DFT results

Task: estimate the r²SCAN result for Zn5MgNi (P4/mmm, tetragonal).
Answer: computed band gap 0.00 eV